Calculated properties

DFT-PBEsol gives NiCo3GeSi3 (space group R3, No. 146) an elastic modulus C33 of 364.8 GPa, an elastic modulus C44 of 96.55 GPa, a VRH Poisson's ratio of 0.294, a longitudinal wave velocity of the polycrystalline aggregate of 6.943 km s⁻¹, a transverse acoustic velocity vT in polycrystalline form of 3.750 km s⁻¹ and a ΘD (elastic) of 560.1 K. DFT-PBEsol predicts that BaSrCa2Si2 (space group Pmn21) has a min. optical phonon freq. at Γ (imag. as negative) of 57.86 cm-1. DFT-HSE06 predicts that KCsSb2O4 (space group C2, No. 5) has an average bond length from Cs to its 6 closest atoms of 3.210 Å and an average bond length from K to its 6 closest atoms of 3.096 Å. DFT-PBEsol gives AlRuTa2N2 (space group P4/nmm, No. 129) a min. optical phonon freq. at Γ (imag. as negative) of 39.59 cm-1. DFT-HSE06 predicts that Au2AgIn2Sn (space group P-4m2) (-2.25% biaxial strain in the (001) plane, other dimensions held) (remark: without LO-TO splitting) has a maximum zone-center phonon frequency (no LO-TO splitting) of 162 cm-1. DFT-HSE06 gives Ga4Co3Fe (space group P4/mmm, No. 123) (remark: doubtful: the cell isn't fully relaxed) a magnetic moment per atom of 0.7 μ_B/atom. PET-MAD-S 1.6 (machine-learned potential) predicts that CdS (space group P42/mnm) (-1.2% uniaxial strain along [110]) has an E(ε) − E(0) of 0.417 meV/atom and a σ (uniaxial, tension positive) of -0.406 GPa. DFT (LDA) gives SrMgCu2Zn2 (space group P-3m1) a formation energy from the elements of -0.2 eV per atom. DFT-r2SCAN gives NbMoCN (space group P21/m, No. 11) a calculated density of 8.210 g/cm3, an average nearest-neighbour interatomic distance of 2.128 Å, an a-axis length of 5.357 Å, a length of lattice vector b of 3.157 Å, a unit-cell parameter c of 5.368 Å and an interaxial angle β in the conventional cell of 106.8 degrees. GLLB-SC predicts that Cs2MgH4 (space group I4/mmm) (-1.6% uniaxial strain along [100]) has a calculated bandgap of 6.3 eV. DFT-HSE06 predicts that Ra4TeSeF4 (space group Cmmm, No. 65) has an average volume per atom of 28 Å3/atom. LAK gives Ra2NaO6Br (space group Fm-3m, No. 225) ((001) plane strained biaxially by -1.5%, remaining dimensions unchanged) an E(ε) − E(0) of 5.025 meV/atom and a mean in-plane stress σ∥ (positive = tensile) of -3.153 GPa. rVV10 gives Hg2SbI2 (space group P-1, No. 2) an average volume per atom of 36 Å3/atom. rVV10 predicts that NaAlP2SeS5 (space group P1) has a bulk modulus of 30 GPa. DFT-r2SCAN predicts that SrCs2H4 (space group I4/mmm, No. 139) (lattice parameters set to Cs2CaH4 values) has a min. optical phonon freq. at Γ (imag. as negative) of 47.82 cm-1, a mean high-frequency relative permittivity of 3.100, a long-wavelength refractive index n∞ averaged over polarisation directions of 1.761 and a birefringence Δn (ne − no) of 0.004. DFT-PBEsol predicts that VMoSi2 (space group P2/m, No. 10) (lattice parameters set to TiVSi2 values) has a N(E) within ~0.2 eV of EF of 0.757 states/eV per atom and a mean Fermi velocity ⟨vF⟩ of 4.900 10⁵ m/s.